| Crystal | Symmetry | System | Functional | Remark | Result |
|---|---|---|---|---|---|
| non-crystalline HfO2 with 6.7 surface OH groups per square nanometer | - | reaction O-H* + benzaldehyde → O-(benzaldehyde·H)*, 1.19 nm² supercell | ωB97M-V//r2SCAN+rVV10 | r2SCAN+rVV10 missed its lab check on barriers; one patch of a glass that a learned potential made | activation barrier (from the adsorbed state) 1.22 eV; transition-state energy (relative to the separated reactants) -0.26 eV |
| clean (0001) facet of Ru | - | pentakis(dimethylamido)tantalum adsorbed on a full inhibitor layer of aniline (bound by aniline → C6H6N* + ½ H2; 1.9 per nm²), 1.57 nm² supercell | optB88-vdW//r2SCAN+rVV10 | not checked against measurements | molecular adsorption energy (negative if bound) -1.23 eV |
| O2 on bare CoSi2(111) terminated by a Si-Co-Si trilayer | - | intact molecule, surface coverage 0.91 nm^-2 | RPBE | at best metastable, as a reacted form is lower in r2SCAN+rVV10; a bond of the surface opens | shortest bond from adsorbate O to surface Si 1.72 Å |
| elemental iron | #229 | (110) cleavage through a layer of substitutional Sb on Fe sites, 4.55 Sb atoms/nm² (1 per 4 primitive surface cells), charge-neutral supercell, cleaved between atomic layers 1.97 Å apart | r2SCAN+rVV10 on rescaled PBEsol geometries | not checked against measurements | change in the rigid work of separation per Sb atom (from the pure crystal's) -1.60 eV; peak traction (in rigid separation, estimated at PBEsol's peak opening) 29.7 GPa; relative change in the peak traction (from the pure crystal's, estimated at PBEsol's peak opening) -15.0 % |
| cyclo[CCCH2CH2CH(O)CHCH2CH2] adsorbed on Ir(211) | - | - | r2SCAN+rVV10//rev-vdW-DF2 | the same calculation in rev-vdW-DF2 missed its lab check | formation energy (against H2O(g), CH4(g) and H2(g)) 6.49 eV |
| polar orthorhombic (Pca21) ZrO2 with Cd on 3.12% of the cation sites and compensating vacancies on 1.56% of the O sites | - | stress-free, one quasi-random Zr31CdO63 cell, uniform polarization reversal with the polar and spacer layers swapping roles | r2SCAN+rVV10 | not checked against measurements | switching barrier 42.1 meV per formula unit; energy of the reversed state relative to the start, with the dopants left in place 16.2 meV per formula unit; spontaneous polarization (half the charge switched along c) 50.4 μC/cm² |
| YCuAs2 | P4/nmm | r2SCAN structure | HSE06 + Boltzmann transport with a constant relaxation time | the same calculation in r2SCAN missed its lab check on Hall coefficients for a constant mean free path; the mean Hall coefficient's sign depends on the scattering that is assumed; so anisotropic that a polycrystal's value can lie far from the mean; numerically unsure, as it hardly conducts in one direction | ordinary weak-field Hall coefficient at 295 K (negative if electron-like) (field along a) -9.17 ×10⁻¹⁰ m³/C; ordinary weak-field Hall coefficient at 295 K (negative if electron-like) (field along c) 0.584 ×10⁻¹⁰ m³/C; ordinary weak-field Hall coefficient at 295 K (negative if electron-like) (averaged over directions) -5.92 ×10⁻¹⁰ m³/C |
| gaseous RhFCl2⁻ | - | quartet, anion of: dichlorofluororhodium | PBE0-D3(BJ)//ωB97X-D3(BJ) | a ground state's spin is unsure | electronic energy of the doublet relative to the quartet 0.03 eV |
| atomic H adsorbed on amorphous SiO2 with 4.1 Si-CH3 per nm² | - | surface coverage 0.69 /nm² | RPBE-D3//r2SCAN+rVV10 | not checked against measurements; one small patch, and a learned potential made the glass; at best metastable, as a reacted form is lower in r2SCAN+rVV10 | adsorption energy (negative if bound) -0.04 eV; adsorption energy (against half a free H2 molecule) 2.24 eV |
| Si(111) with a single hydrogen atom chemisorbed on each first-layer silicon atom | - | etch step (*Si)Si(OH)3 + HF(g) → *SiH + SiF(OH)3(g) (HF breaking the last Si-Si back bond), 1.15 nm² surface cell | rev-vdW-DF2//r2SCAN+rVV10 | r2SCAN+rVV10 missed its lab check on barriers | activation barrier (from the adsorbed state) 1.52 eV; transition-state energy (relative to the separated reactants) 0.99 eV; reverse barrier (from the adsorbed products) 2.34 eV |
| amorphous Hf2Si2O5N2 | - | reaction Si-N + H2O → Si-OH + H-N of one molecule with one Si-N bond, at one 1.78 Å bond picked for a low transition state and for a low product, with the attacked Si bonded to 3 O and 1 N, and the leaving N to 3 Si at angles of 116° and 120° to the bond | r2SCAN+rVV10 | this method missed its lab check on reaction energies; a learned potential made the glass; the search is unsure in glasses with a metal | reaction energy (from the free gas and the empty glass, negative if favourable) -2.39 eV |
| reaction Al(CH3CH(CH2)CH3)2(EtCp)* → Al(CH3CH(CH2)CH3)2* + (EtCp)* on Al/Ir-terminated IrAl(110) | - | - | harmonic transition-state theory on rev-vdW-DF2 | this method missed its lab check on barriers; no saddle was found on the path | log10 of the forward rate constant in s⁻¹ (200 °C) 8.6; log10 of the forward rate constant in s⁻¹ (300 °C) 9.8; log10 of the forward rate constant in s⁻¹ (400 °C) 10.5; log10 of the backward rate constant in s⁻¹ (300 °C, per site at unit coverages) 6.4; log10 of the reaction probability per collision from the gas (300 °C) 0.0 |
| amorphous In-Ga-Zn-O (In:Ga:Zn = 1:1:4) | - | O atom (bonded to 1 Ga and 2 Zn at 1.82 to 1.98 Å), non-defective cell, melt-quench realization 1 | r2SCAN with semicore states | such values missed their lab check; a learned potential made the glass; the sign means little, as η is near 1 | quadrupole coupling C_Q of ¹⁷O 4.71 MHz |
| Ga2O3 (amorphous) | - | O atom (neighbours Ga at 1.90 Å (which has 4 O), Ga at 1.93 Å (4 O), Ga at 1.99 Å (4 O); 2.31 Å from the defect) at an O vacancy holding one H (charge +1; as H on metal; the missing O was bonded to 3 Ga; nearest metals Ga at 1.7 Å, Ga at 2.0 Å, Ga at 2.0 Å, Ga at 2.9 Å and Ga at 3.1 Å) | HSE06 on r2SCAN geometries | such values missed their lab check; a learned potential made the glass; the sign means little, as η is near 1 | quadrupole coupling C_Q of ¹⁷O 4.37 MHz; field-gradient asymmetry η 0.98 |
| the reaction Mo(C6H6)2* + O* → Mo(cyclo[CCHCHCHCHCH])(C6H6)* + OH* on Mo(321) | - | - | harmonic transition-state theory on rev-vdW-DF2 | this method missed its lab check on barriers | log10 of the forward rate constant in s⁻¹ (200 °C, per site at unit coverages) -4.6; log10 of the forward rate constant in s⁻¹ (300 °C, per site at unit coverages) -1.7; log10 of the forward rate constant in s⁻¹ (400 °C, per site at unit coverages) 0.3; log10 of the backward rate constant in s⁻¹ (300 °C, per site at unit coverages) -5.5 |
| product complex of the gas-phase protolysis Rh(acac)(cod) + N2H4 → Rh(NH2NH)(cod) + Hacac | - | singlet; Hacac: acetylacetone (enol), acac: acetylacetonate, cod: 1,5-cyclooctadiene | r2SCAN-D4//ωB97X-D3(BJ) | not checked against measurements | enthalpy at 298 K relative to the separated reactants 58.7 kJ/mol |
| single In adatom on a free-standing h-BN monolayer containing a single B vacancy | - | transition state for permeation through the layer | r2SCAN+rVV10 | - | distance from the sheet's mid-plane 0.12 Å; Bader charge of In 1.61 e; Hirshfeld moment of In 0.00 μB; net spin moment 0 μB; shortest In-N distance 1.94 Å; deformation energy of the sheet 1.46 eV |
| substoichiometric polar Pca2_1 HfO2 with uncompensated oxygen vacancies occupying 3.12% of the O sublattice | - | +2% biaxially strained single-domain (001) film, Hf32O62 cell, axes 1 and 3 along the long axis and the fluorite-referenced polarization, respectively | DFT-PBEsol | not checked against measurements | piezoelectric constant d33,f of a clamped film (along its normal) -6.76 pm/V |
| uncovered (110) face of tungsten | - | surface W atom (bonded to 10 W, and to 2 C and Mo of the adsorbate; 0.1 Å above the adsorbate-free surface's top heavy atom) beside reacted Mo(CO)6 (split into C5MoO5 (on W) and CO (on W)), at a coverage of 0.88/nm² | RPBE ΔSCF on r2SCAN+rVV10 geometries | its lab check passed, but had no case like this; other products may be lower | core-level W 4f7/2 binding energy (from the Fermi level, calibrated to one measured line) 31.20 eV; core-level W 4f7/2 binding-energy shift (relative to the substrate's own line) -0.19 eV |
| baddeleyite-type (P21/c) HfO2 with 12.5% W substitution and 6.25% charge-compensating vacancies, both as a share of cation sites | - | unstressed, disorder represented by a single Hf26W4O64 quasirandom cell | hybrid DFT (HSE06) | not checked against measurements | calculated band gap (counting any defect levels) 4.28 eV |
| EtSH adsorbed on bare Ta(110) | - | coverage 0.81 per nm², intact | r2SCAN+rVV10 | this method missed its lab check; at best metastable, as a reacted form is lower in r2SCAN+rVV10 | adsorption energy (negative if bound) -1.96 eV |
| the gas-phase dissociative ionization e⁻ + AlCl2(OH2) → AlCl(OH2) + Cl⁺ + 2 e⁻ | - | - | r2SCAN-D4//ωB97X-D3(BJ) | not checked against measurements | thermochemical threshold energy at 0 K 16.88 eV |
| π-phase Mg3FeAl9Si5 | - | geometry optimized at the r²SCAN level | HSE06 + Boltzmann transport with a constant mean free path | the same calculation in r2SCAN missed its lab check | ordinary weak-field Hall coefficient at 295 K (negative if electron-like) (field along a) 0.234 ×10⁻¹⁰ m³/C; ordinary weak-field Hall coefficient at 295 K (negative if electron-like) (field along c) -8.65 ×10⁻¹⁰ m³/C; ordinary weak-field Hall coefficient at 295 K (negative if electron-like) (averaged over directions) -2.73 ×10⁻¹⁰ m³/C |
| gas-phase reaction SeHBr → SeH + Br | - | - | r2SCAN-D4//PBE0-D3(BJ) | - | bond dissociation enthalpy at 298 K 210.3 kJ/mol |
| the gas-phase ion-pair formation e⁻ + InO(OH) → InO⁺ (as loosely held pieces) + OH⁻ + e⁻ | - | - | CCSD(T)//ωB97X-D3(BJ) | not checked against measurements | thermochemical threshold energy at 0 K 10.21 eV |
| one Cu atom on free-standing monolayer h-BN with a single B vacancy, at 4% biaxial tension | - | - | r2SCAN+rVV10 | this method missed its lab check | binding energy (at its deepest site, against the free atom, positive if bound) 6.84 eV; energy relative to the free atom (at the transition state for passing through) -6.47 eV; energy relative to bulk Cu (at its deepest site) -2.70 eV; energy relative to bulk Cu (at the transition state for passing through) -2.34 eV; energy relative to an adatom on the pristine sheet (at its deepest site) -6.17 eV; energy relative to an adatom on the pristine sheet (at the transition state for passing through) -5.81 eV |
| perovskite SrTiO3 | - | (111) film at +3% biaxial strain, space group Cc | DFT-PBEsol | not checked against measurements | lowest zone-center optical phonon (20-atom cell, no LO-TO splitting) 47 cm-1; highest zone-center optical phonon (20-atom cell, no LO-TO splitting) 790 cm-1 |
| amorphous In-Ga-Zn-O (In:Ga:Zn = 2:1:1) | - | In atom (neighbours O at 2.06, 2.14, 2.21 and 2.30 Å; H at 1.78 Å; nearest metal In at 3.14 Å; 1.78 Å from the defect) at an O vacancy holding one H (charge -1; as H on metal; the missing O was bonded to 3 In and 1 Zn; nearest metals In at 2.0 Å, In at 2.1 Å, Zn at 2.3 Å, In at 2.5 Å and Zn at 3.3 Å) | LAK on r2SCAN geometries | such values missed their lab check, which had only other elements; a learned potential made the glass; it may ionize in a larger cell; metals trap two of the electrons, and in HSE06 such forms are almost never as stable as charge +1; includes a lasting rearrangement of the glass | quadrupole coupling C_Q of ¹¹⁵In -413 MHz; field-gradient asymmetry η 0.59 |
| dissociative ionization of gaseous BCl2(PH3) into BCl(PH3) + Cl⁺ + 2 e⁻ by electron impact | - | - | r2SCAN-D4//ωB97X-D3(BJ) | not checked against measurements; a ground state's spin is unsure; a ligand is only loosely held, with no true bond | thermochemical threshold energy at 0 K 17.77 eV |
| γ-Ni31Si12 | - | - | rev-vdW-DF2 | - | shortest Ni-Ni distance 2.377 Å; shortest Ni-Si distance 2.240 Å |
| LiF(100) | - | reaction Li* + F* + 2 CO(g) → Li vacancy + LiF(CO)2(g) at a top Li atom (originally bonded to 5 F), 1.18 nm² cell | ωB97M-V//r2SCAN+rVV10 | not checked against measurements | overall reaction energy per atom removed 3.53 eV |
| cyclo[C(CHCH)CHCHCHCH]* + O* → cyclo[C(CHC)CHCHCHCH]* + OH* on Co(0001) | - | - | rev-vdW-DF2 | this method missed its lab check; close to its periodic image, so may depend on the cell's size | activation barrier from the separately adsorbed reactants 1.25 eV |